Within HISS, a single F-for-O substitution in an amorphous InGaZnO4 model obtained by cooling at 3 K ps⁻¹ (at an O site originally bonded to Ga at 1.90 Å, Zn at 1.92 Å, Zn at 2.01 Å, In at 2.30 Å) (remark: a learned potential made the glass; not checked against measurements; one site in one model; includes a lasting rearrangement of the glass) is found to have a Fermi level, counted upwards from the conduction band minimum, at which the ion takes two electrons and parts into a neutral O vacancy and a distant ion (charge +1) of 0.22 eV.

Within r2SCAN ΔSCF on r2SCAN+rVV10 geometries, a Si atom (bonded to 4 Cl, and to Ta of the surface) of intact adsorbed SiCl4 on adsorbate-free cubic-phase TaN(100) with structural distortion (coverage 0.65 per nm²) (remark: not checked against measurements; the thin slab distorts; the surface is metastable, as it has a lower form; partly dissociated, with a bond stretched by over 18%; the slab is probably too thin, so it may be 0.4 eV off; at best metastable, as a reacted form is lower) is found to have a core-level Si 2p3/2 binding-energy shift (relative to Si bonded to 4 Cl in gaseous SiCl4, after adding the adsorbate-free surface's work function) of -5.07 eV, an initial-state part of the Si 2p3/2 shift (relative to Si bonded to 4 Cl in gaseous SiCl4, after adding the adsorbate-free surface's work function) of -1.89 eV and a final-state (screening) part of the Si 2p3/2 shift (relative to Si bonded to 4 Cl in gaseous SiCl4, after adding the adsorbate-free surface's work function) of -3.18 eV.